At the DFT (PBEsol) level, trigonal ZrVN (space group P3m1, no. 156) shows a DOS near EF (about ±0.2 eV) of 0.598 states/eV per atom, an average vF of 2.047 10⁵ m/s, a shear modulus (VRH average) of 83.57 GPa, an E_Hill of 219.8 GPa, a C11 of 360.9 GPa and a C12 of 109.5 GPa.
According to EAM (force field), AgCu5 (space group P4/mmm) has a C44 of 56.02 GPa, a Poisson's ratio (Hill) of 0.380, a longitudinal sound velocity vl (polycrystalline) of 4.035 km s⁻¹, a polycrystalline shear wave velocity of 1.778 km s⁻¹ and a Debye temperature from elastic wave velocities of 253.9 K.